Simulation summary

| Compound | Symmetry | System | Functional | Result |
|---|---|---|---|---|
| Pt-In compound Pt5In3 | R3m | (10-14)-oriented surface | r2SCAN | surface energy 1.3 J/m2 |
| Co3Ru | P63/mmc | - | r2SCAN | volume 12 Å³/atom |